Calculated properties

We ran RPBE//r²SCAN+rVV10 on the etch reaction Co(s) + 2 CO(g) → Co(CO)2(g) of bulk Co crystal (P63/mmc) (remark: only r2SCAN+rVV10 has a lab check's verdict) and found that its overall reaction energy, normalized per atom removed is 0.63 eV.
When the gas-phase reaction SiF3(NEtMe) → SiHF3 + MeN=CHMe is calculated with CCSD(T)//PBE0-D3(BJ) (remark: not checked against measurements), the single-step barrier height in enthalpy at 298 K is 304.3 kJ/mol.
When a C atom (in C9H17N2O3Zr; bonded to H, 2 C and Zr; C-C 1.41 to 1.52 Å, C-Zr 2.50 Å; one of 2 alike) of the adsorbed product of the step O-Zr(C5H5)(NMe2)2* + O3 → O-Zr(NMe2)2(C5H5O3)* (earlier: ZrCp(NMe2)3 binds at O-H and loses NMe2 as HNMe2) on hydroxylated monoclinic ZrO2(-111), with 4.5 bridging OH per nm² (coverage 0.75 per nm²) is calculated with HSE06 ΔSCF on r²SCAN+rVV10 geometries (remark: its lab check passed, but had no case like this; the product may have lower forms), the BE(C 1s) relative to E_vac of the surface prior to adsorption (single-line experimental calibration) is 288.55 eV.
When Mg on Si's site next to Sn on Si's site in alpha-quartz SiO2 (P3221) (net spin 1 μB at charge +1 and 0 μB at charge 0) is calculated with r2SCAN (remark: it has rearranged away from the named sites; the same atoms are lower as another defect; from an extrapolated curve; such values missed their lab check), the reorganisation energy λ for q = +1, starting at the q = 0 equilibrium geometry is 1.13 eV and the Huang–Rhys factor on the q = +1 potential energy surface, starting from the q = 0 structure is 34.
When initially bare rutile TiO2(110), after adsorbing 5.2 HF per nm² (1.15 nm² cell) is calculated with r²SCAN+rVV10 (remark: a rebuilt layer, which a real surface needn't reach; sensitive to the slab's thickness), the vacuum level offset between the modified and unmodified surfaces (modified minus unmodified), referenced to the bulk-like region of the slab is -0.07 eV.
When Co on Mo's site in free-standing monolayer 2H-MoS2 is calculated with r²SCAN+rVV10+SOC (remark: such values missed their lab check), the (0/-1) charge transition level above the VBM is 1.23 eV, the (0/-1) charge transition level below the CBM is 0.50 eV, the defect level ε(0/-1) with respect to the vacuum level is -4.89 eV, the (-1/-2) charge transition level above the VBM is 2.08 eV, the (-1/-2) charge transition level below the CBM is -0.35 eV and the defect level ε(-1/-2) with respect to the vacuum level is -4.04 eV.
When Mo interstitial in a-Zr2Al2O7 (charge state +4, ground-state site in each structural model, averaged over models) is calculated with r2SCAN (remark: a learned potential made the glass), the Bader partial charge of molybdenum is 2.33 e and the total magnetic moment is 2 μ_B.
When an O atom (bonded to 1 Ga and 3 Zn; 3.94 Å from the defect) at interstitial H (charge -1; as a hydroxyl; nearest metals Zn at 2.4 Å, Zn at 2.4 Å, Zn at 2.6 Å, Zn at 2.7 Å and In at 2.7 Å) in amorphous multicomponent oxide with In, Ga and Zn cations in a mole ratio of 1:3:6 is calculated with r2SCAN (remark: such values missed their lab check; a learned potential made the glass; it may ionize in a larger cell; metals trap two of the electrons, and in HSE06 such forms are almost never as stable as charge +1), the ¹⁷O C_Q is 2.99 MHz and the η (EFG) is 0.87.
We ran r2SCAN on a Zn atom (neighbours O at 1.91, 1.91 and 1.95 Å; H at 1.83 Å; nearest metal In at 3.00 Å; 1.83 Å from the defect) at an O vacancy holding one H (charge +1; as H on metal; the missing O was bonded to 2 In and 2 Zn; nearest metals Zn at 1.9 Å, In at 2.1 Å, In at 2.3 Å, Zn at 2.9 Å and Zn at 3.5 Å) in amorphous ternary oxide containing indium and zinc in a mole ratio of 1 to 2 (remark: not checked against measurements; a learned potential made the glass; without the cell's charged background, about 0.2 eV higher per unit of positive charge; with the core hole its sign may differ) and found that its ΔE_B(Zn 1s, initial state) with respect to the pristine-film Zn average is 0.59 eV and its initial-state Zn 1s core-level binding energy shift relative to the same atom in the defect-free structure is 0.64 eV.
We ran harmonic transition-state theory on r²SCAN+rVV10//rev-vdW-DF2 on the reaction SiClI* → SiI* + Cl* on Si-terminated TaSi2(10-12) (remark: the same calculation in rev-vdW-DF2 missed its lab check on barriers) and found that its log10 of the forward rate constant in s⁻¹ at 200 °C is 7.9, its log10 of the forward rate constant in s⁻¹ at 300 °C is 8.7, its log10 of the forward rate constant in s⁻¹ at 400 °C is 9.2 and its log₁₀(k_−1/s⁻¹), reverse step, per site with θ = 1 for each reacting adsorbate, T = 300 °C is 1.8.
We ran B2GP-PLYP-D3(BJ)//ωB97X-D3(BJ) on gaseous SiFClI (name: chlorofluoroiodosilyl radical) and found that its adiabatic ionization energy is 7.78 eV.
When defective monoclinic Hf0.5Zr0.5O2 (P21/c) containing non-charge-compensated O vacancies, 4.69% of O sites (zero stress, one Hf16Zr16O61 special quasirandom structure (SQS)) is calculated with r²SCAN+rVV10, the Hf effective coordination number is 6.7, the average length of bonds to Hf is 2.128 angstrom, the Zr effective coordination number is 6.1, the average length of bonds to Zr is 2.135 angstrom, the O effective coordination number is 3.4 and the average length of bonds to O is 2.132 angstrom.
When an O atom (bonded to 1 In, 1 Ga and 1 Zn; 2.91 Å from the defect) at interstitial H (charge -1; as H on metal; nearest metals Ga at 1.5 Å, Ga at 2.3 Å, Zn at 2.5 Å, Zn at 3.0 Å and Ga at 3.1 Å) in amorphous multicomponent oxide with In, Ga and Zn cations in a mole ratio of 1:1:4 is calculated with r2SCAN (remark: such values missed their lab check; a learned potential made the glass; usually not the lowest form at this charge), the ¹⁷O C_Q is 5.81 MHz and the η (EFG) is 0.18.
When the reaction [C4H9S]* + HfCl4 → Cl* + [C4H9S]HfCl3 at a full inhibitor layer of butanethiol (bound by BuSH + OH* → C4H9S* + H2O; 5.2 per nm²) on amorphous InGaZnO4 film surface with an areal OH density of 6.9/nm² (surface cell area 1.16 nm², p = 10 Pa) is calculated with transition-state theory on r²SCAN+rVV10 (remark: not checked against measurements; from a constrained structure, not a true saddle; one patch of a glass that a learned potential made; the slab has a lower form; with estimated vibrations), the activation energy of the reaction from the adsorbed state, from the local Arrhenius slope at 250 °C is 0.30 eV, the log₁₀ of the Arrhenius prefactor for the surface reaction starting from the adsorbed state, in s⁻¹, at 250 °C is 13.1, the lg(k/s⁻¹) for the reaction starting from the adsorbed state, 250 °C is 10.2 and the lg of the reactive collision probability at the surface at 250 °C is -3.9.
We ran transition-state theory on ωB97M-V//r²SCAN+rVV10 on the reaction Si-H* + Ru(chd)(CO)3 → Si-Ru(CO)3(chd·H)* (Ru(chd)(CO)3 = tricarbonyl(1,3-cyclohexadiene)ruthenium) on Si(100)-(2×1), with one H on each dimer atom (1.18 nm² cell, gas at 10 Pa) (remark: r2SCAN+rVV10 missed its lab check on sticking probabilities; the saddle may be that of another motion; with estimated vibrations) and found that its activation energy of the reaction from the adsorbed state, from the local Arrhenius slope at 250 °C is 1.46 eV, its lg(k/s⁻¹) for the reaction starting from the adsorbed state, 250 °C is -0.5, its lg(k_rev/s⁻¹), T = 250 °C is 0.9 and its log10 of the forward rate per site in s⁻¹ at 250 °C, ignoring the reverse reaction is -9.5.
When the dissociation of adsorbed RhH(PF3) into adsorbed Rh(PF3) and H on the Al/Rh-terminated RhAl(110) surface is calculated with r²SCAN+rVV10//rev-vdW-DF2 (remark: the same calculation in rev-vdW-DF2 missed its lab check), the E_a from the adsorbed reactant is 0.28 eV.
We ran detailed balance with unit sticking on r²SCAN+rVV10//rev-vdW-DF2 on NiCp(NO) adsorbed on Al/Ni-terminated NiAl(110) (remark: the same calculation in rev-vdW-DF2 missed its lab check on binding energies) and found that its desorption rate constant at 200 °C, log10(k/s⁻¹) is -8.6, its desorption rate constant at 300 °C, log10(k/s⁻¹) is -4.1 and its desorption rate constant at 400 °C, log10(k/s⁻¹) is -0.9.
When a Ga atom (bonded to 4 O; 3.61 Å from the defect) at an O vacancy (charge 0; the missing O was bonded to 1 In, 1 Ga and 2 Zn; nearest metals Zn at 1.6 Å, Ga at 1.8 Å, Zn at 1.8 Å, In at 2.9 Å and Zn at 3.4 Å) in amorphous multicomponent oxide with In, Ga and Zn cations in a mole ratio of 2:1:2 is calculated with HSE06 on r²SCAN geometries (remark: such values missed their lab check; a learned potential made the glass), the ⁷¹Ga quadrupolar coupling constant C_Q is -21.5 MHz.
We ran transition-state theory on rev-vdW-DF2//r²SCAN+rVV10 on isopropoxodimethylaluminium adsorbed on a full inhibitor layer of aniline (bound by aniline → C6H6N* + ½ H2; 1.9 per nm²) on clean Ru(0001) surface (1.57 nm² of surface per supercell) (remark: not checked against measurements; with estimated vibrations) and found that its Arrhenius E_des for intact molecular desorption at 250 °C is 1.65 eV, its lg(k_des/s⁻¹), molecular desorption, T = 150 °C is 0.0, its lg(k_des/s⁻¹), molecular desorption, T = 250 °C is 3.8 and its lg(k_des/s⁻¹), molecular desorption, T = 350 °C is 6.3.
We ran rev-vdW-DF2 on r²SCAN+rVV10 geometries on the reaction Si-O + H2 → Si-H + H-O of one molecule with one Si-O bond in porous organosilicate glass (SiCOH) with two methyl groups to three Si (modelled as Si27C18O45H54) (lowest found in a search over such bonds) (remark: barely checked against measurements; the glass is a bond-switching model; probably about 0.2 eV too low, to judge by coupled cluster on molecules) and found that its reaction barrier measured from the free molecule and the empty glass is 2.43 eV.
When the gas-phase reaction PMe2(NCO) → PMe2 + NCO is calculated with a collision-limit estimate on r²SCAN-D4//PBE0-D3(BJ) (remark: not checked against measurements), the maximum possible log10 k∞ at 200 °C, k∞ in s⁻¹ is -21.2, the maximum possible log10 k∞ at 300 °C, k∞ in s⁻¹ is -14.3 and the maximum possible log10 k∞ at 400 °C, k∞ in s⁻¹ is -9.4.
We ran scalar-relativistic r²SCAN on an isolated neutral Cr–Ir atom pair (lowest-energy state found, classical scattering from the repulsive branch, as a function of c.m. collision energy) (remark: not checked against measurements) and found that its σ_MT(E = 100 eV) is 3.99 Å², its σ_MT(E = 300 eV) is 2.65 Å², its σ_MT(E = 1000 eV) is 1.55 Å² and its σ_MT(E = 3000 eV) is 0.852 Å².
When the gas-phase dissociation SnCl2(OMe2)⁺ → SnCl(OMe2)⁺ + Cl is calculated with ωB97M-V//ωB97X-D3(BJ) (remark: not checked against measurements), the dissociation energy at 0 K is 1.44 eV.
We ran r²SCAN+rVV10 on the reaction Mo(NMe2)4 → Mo(NMe2)3* + NMe2* (Mo(NMe2)4 = tetrakis(dimethylamido)molybdenum) at a full inhibitor layer of bis(dimethylamino)dimethylsilane (bound by SiMe2(NMe2)2 → SiC6H17N2* + ½ H2; 2.0 per nm²), less one molecule per cell, on clean Mo(110) surface (1.54 nm² of surface per supercell) (remark: not checked against measurements; the inhibitors move aside, over an unknown barrier) and found that its adsorbed-product state energy with respect to the isolated reactants is -1.94 eV.